Within a mean-field microkinetic model on optB88-vdW//rev-vdW-DF2 (worse than guessing on published processes), thermal ALD Ru on Ru(0001), pulse sequence RuOF4 → CH3CH2I → H2 (doses: 10 Pa for 2 s then 100 Pa for 10 s then 100 Pa for 10 s, with 5 s purges) (remark: this model missed its lab check; the window has gaps; near this end, the outcome rests on a by-product's vapour pressure, which is very unsure) is found to have a lowest temperature of the ALD window (scanned from 50 to 400 °C) of 150 °C.

Rh thermal ALD on Rh(211) (precursor: RhCp(1,3-butadiene), reactant: N2H4) (doses: 10 Pa for 2 s then 100 Pa for 10 s, with 5 s purges) was studied in a mean-field microkinetic model on optB88-vdW//rev-vdW-DF2 (worse than guessing on published processes) (remark: this model missed its lab check; every site acts as a step edge in the model; the precursor already loosens a ligand as it lands; the model has no sink for the precursor's carbon, so any that stays limits growth), where its lowest temperature of the ALD window (scanned from 50 to 400 °C) equals 350 °C.

the thermal ALD process for WSi2 with WCl5 as the first precursor and Si2H6 as the second reactant on Si-terminated tetragonal WSi2(112) (doses: 10 Pa for 2 s then 100 Pa for 10 s, with 5 s purges) was studied in a mean-field microkinetic model on rev-vdW-DF2 (worse than guessing on published processes) (remark: this model missed its lab check; some by-products' volatility is assumed; saturation is unsure, as dense layers rebuild the surface; rests on which adsorbates are assumed to crowd each other; the precursor may go on decomposing, so the real window may end far lower; the film may be impure; by-products leave only because the model's crowding weakens their binding; a dose's limit may be the assumed depth at some temperatures; near this end, the cycles swing, perhaps falsely, and their mean is taken), where its lowest temperature of the ALD window (scanned from 50 to 400 °C) equals 250 °C.

iridium thermal ALD on Ir(111), metal precursor IrH(CO)4, co-reactant 1,3-C6H8 (1,3-cyclohexadiene) (doses: 10 Pa for 2 s then 100 Pa for 10 s, with 5 s purges, chd: 1,3-cyclohexadiene) was studied in a mean-field microkinetic model on r2SCAN+rVV10//rev-vdW-DF2 (worse than guessing on published processes) (remark: this model missed its lab check; the model has no sink for the precursor's carbon, so any that stays limits growth), where its lowest temperature of the ALD window (scanned from 50 to 400 °C) equals 100 °C.

Within a mean-field microkinetic model on optB88-vdW//rev-vdW-DF2 (worse than guessing on published processes), thermal ALD of Mo on Mo(110) from Mo(PhMe)2, then O2, then NH3 (doses: 10 Pa for 2 s then 100 Pa for 10 s then 100 Pa for 10 s, with 5 s purges) (remark: this model missed its lab check; depends on steps whose barriers are unknown; the model has no sink for the precursor's carbon, so any that stays limits growth; saturation is unsure, as dense layers rebuild the surface) is found to have a lowest temperature of the ALD window (scanned from 50 to 400 °C) of 375 °C.

Within a mean-field microkinetic model on rev-vdW-DF2 (worse than guessing on published processes), thermal RhSi ALD (first pulse: RhCl3, second pulse: SiH4, substrate: Si-terminated RhSi(011), prototype: MnP, axes: b < a < c) (doses: 10 Pa for 2 s then 100 Pa for 10 s, with 5 s purges) (remark: this model missed its lab check; growth from the precursor alone may be false; some by-products' volatility is assumed; saturation is unsure, as dense layers rebuild the surface; rests on which adsorbates are assumed to crowd each other; by-products leave only because the model's crowding weakens their binding; a dose's limit may be the assumed depth at some temperatures; near this end, growth may be false, as a reactant would probably just condense) is found to have a lowest temperature of the ALD window (scanned from 50 to 400 °C) of 125 °C and a highest temperature of the ALD window (scanned from 50 to 400 °C) of 150 °C.